{"compound": "glassy SnO2", "system": "one Ar atom, at one cell's bottleneck, centred 1.53 Å from the nearest atom of the undisturbed glass, closest contact Ar to O 2.51 Å, at the transition state", "method": "r2SCAN+rVV10", "remark": "a learned potential made the glass; bonds of the glass change; what the saddle joins is unconfirmed; a lower path may be missing; the top is approximate, as no saddle converged", "Ar Bader charge [e]": -0.03, "maximum displacement d_max of any glass atom [Å]": 1.34, "strain energy of the glass network [eV]": 3.00}
{"compound": "ScAl", "space_group": "No. 221", "system": "argon trapped by the scandium vacancy, Ar next to 8 Al and 6 Sc", "method": "r²SCAN", "Bader charge on Ar [e]": -0.26, "QTAIM atomic basin volume of Ar [Å3]": 19.3}
{"compound": "IrAl", "space_group": "No. 221", "system": "argon interstitial migration, at the highest saddle for diffusion in three dimensions, Ar next to 4 Al and 2 Ir", "method": "r²SCAN", "remark": "the real crystal is probably full of vacancies, unlike this ideal one", "Bader charge on Ar [e]": -0.47, "QTAIM atomic basin volume of Ar [Å3]": 12.8}